First-principles data

AlGa$_{3}$N$_{3}$P [R3m, #160], Cm-type order, 50% pairs of dissimilar atoms by DFT-PBEsol => V/N 13.1 Å3/atom